- one Na atom on free-standing monolayer 1H-WS2 with two neighbouring S vacancies in the upper face: r²SCAN+rVV10 (remark: this method missed its lab check) binding energy (at its deepest site, against the free atom, positive if bound) 2.25 eV, energy relative to the free atom (at the transition state for passing through) 5.31 eV, energy relative to bulk Na (at its deepest site) -1.12 eV, energy relative to bulk Na (at the transition state for passing through) 6.44 eV, energy relative to an adatom on the pristine sheet (at its deepest site) -1.21 eV, energy relative to an adatom on the pristine sheet (at the transition state for passing through) 6.35 eV
- [Ni(C2H8N2)(OH)(H2O)3]⁺(aq), octahedral, triplet, ligand bound by 2 amine N; ligand, in any protonation state: ethylenediamine: ωB97M-V/SMD//B3LYP-D4 with no outer waters Wiberg bond order from Ni to the ligand's amine N 0.23, Wiberg bond order from Ni to hydroxide 0.25, lowest Wiberg bond order from Ni to water 0.12, highest Wiberg bond order from Ni to water 0.14
- dissociative electron attachment to gas-phase NbO(OH)2 yielding Nb(OH)2⁻ + O: CCSD(T)//ωB97X-D3(BJ) (remark: not checked against measurements; some of this molecule's thresholds have a large triples correction; spin-contaminated) thermochemical threshold energy at 0 K 6.88 eV
- bixbyite In2O3, fluorine at an interstitial site (F_{i}), energetically preferred configuration in each charge state: HSEsol (remark: the same atoms are lower as another defect; the supercell may bias an open shell's anisotropy; not checked against measurements) slope of the formation energy with tensile biaxial strain in the (001) plane (charge +1, Fermi level at the valence band top, minimum over orientations) -184 meV/%, slope of the formation energy with tensile biaxial strain in the (001) plane (charge +1, Fermi level at the valence band top, maximum over orientations) -15 meV/%, slope of the formation energy with tensile strain under uniaxial stress along [110] (charge +1, Fermi level at the valence band top, minimum over orientations) -78 meV/%, slope of the formation energy with tensile strain under uniaxial stress along [110] (charge +1, Fermi level at the valence band top, maximum over orientations) 9 meV/%
- Ir adatom on free-standing 1H-WSe2 monolayer with a W monovacancy, as adsorbed, incident from above: r²SCAN+rVV10 (remark: this method missed its lab check) height above the sheet's mid-plane 2.42 Å
- Si–O bond scission in aqueous Si(OSiH3)2(OH)-OSiH3, a molecular model of SiO2, by H2O with the aid of NH3, with 3 extra explicit water molecules and 1 M etchant, via an associative route: PBE0-D3(BJ)/SMD//B3LYP-D4 (remark: this method missed its lab check) Gibbs energy barrier at 25 °C (largest rise from the reactants or any minimum reached first) 57.1 kJ/mol, log10 of the Eyring rate per bond in s⁻¹ (25 °C, 1 mol/L of etchant) 2.8
- H-terminated Si(110) (one H per top Si atom) with 4.8 HCl per nm² adsorbed, 1.25 nm^2 surface supercell: r²SCAN+rVV10 (remark: a rebuilt layer, which a real surface needn't reach; from a provisional projection) mean Cl-Si ICOHP (added Cl bonded to 1 Si) -7.16 eV, mean Cl-Si bond order ICOBI (added Cl bonded to 1 Si) 0.89
- the reaction Ir(Me-amd)(CO)2* + O* → Ir(Me-amd)(CO)* + CO2* on Ir(111), Me-amd: N,N'-dimethylacetamidinate: harmonic transition-state theory on rev-vdW-DF2 (remark: this method missed its lab check on barriers) log10 of the forward rate constant in s⁻¹ (200 °C, per site at unit coverages) -3.8, log10 of the forward rate constant in s⁻¹ (300 °C, per site at unit coverages) -1.0, log10 of the forward rate constant in s⁻¹ (400 °C, per site at unit coverages) 0.9, log10 of the backward rate constant in s⁻¹ (300 °C, per site at unit coverages) 3.2
- oxygen vacancy, low-density amorphous InGaZnO4, 5.53 g/cc, 168-atom supercell, sample 8: HSE06 + transition-state theory with r²SCAN prefactors (remark: a learned potential made the glass; not checked against measurements) log10 of the defect's diffusivity in cm²/s (at 100 °C, Fermi level at the conduction band minimum, with trapping at charge 0) -22.5, log10 of the defect's diffusivity in cm²/s (at 200 °C, Fermi level at the conduction band minimum, with trapping at charge 0) -18.2, log10 of the defect's diffusivity in cm²/s (at 300 °C, Fermi level at the conduction band minimum, with trapping at charge 0) -15.3, log10 of the defect's diffusivity in cm²/s (at 400 °C, Fermi level at the conduction band minimum, with trapping at charge 0) -13.3
- Sr(OH)⁺ + OH⁻ channel in the electron-impact ion-pair dissociation of gas-phase Sr(OH)2: r²SCAN-D4//ωB97X-D3(BJ) (remark: not checked against measurements) thermochemical threshold energy at 0 K 7.75 eV
- O-vacancy defect in an a-In-Ga-O film composition of In:Ga = 2:1 (atomic), EF at the CBM, referenced to ½O2: HISS (remark: a learned potential made the glass; not checked against measurements) standard deviation over sites of the formation energy (charge +2) 0.76 eV
- SiH2OC(CH3)(CHC(CH3)(O))* → acac* + SiH2* on the Si-terminated PtSi(011) surface (b < a < c), acac: acetylacetonate: harmonic transition-state theory on rev-vdW-DF2 (remark: this method missed its lab check on barriers; a much lower path may exist) log10 of the forward rate constant in s⁻¹ (200 °C) 1.7, log10 of the forward rate constant in s⁻¹ (300 °C) 4.0, log10 of the forward rate constant in s⁻¹ (400 °C) 5.6, log10 of the backward rate constant in s⁻¹ (300 °C, per site at unit coverages) 6.1
- gas-phase reaction Si(nPr)4 → SiH(nPr)3 + propene: transition-state theory on ωB97M(2)//PBE0-D3(BJ) (remark: not checked against measurements) log10 of the high-pressure rate constant in s⁻¹ (200 °C) -25.4, log10 of the high-pressure rate constant in s⁻¹ (300 °C) -18.6, log10 of the high-pressure rate constant in s⁻¹ (400 °C) -13.7
- zinc blende AlSb, germanium substituting for antimony (Ge_{Sb}): r²SCAN+rVV10 Bader charge of the Ge atom (defect charge -1) -2.22 e
- gas-phase electron-impact dissociative ionization e + HNO → NH⁺ + O + 2e: r²SCAN-D4//ωB97X-D3(BJ) (remark: not checked against measurements; a ground state's spin is unsure) thermochemical threshold energy at 0 K 18.55 eV
- clean α-Al2O3(0001), Cl atom (bonded to Si, and to Al of the surface) of intact adsorbed SiMe3Cl, coverage 0.73 × 10¹⁴ cm⁻²: HSE06 ΔSCF on r²SCAN+rVV10 geometries (remark: its lab check passed, but had no case like this; at best metastable, as a reacted form is lower) core-level Cl 2p3/2 binding energy (from the vacuum level of the adsorbate-free surface, calibrated to one measured line) 205.96 eV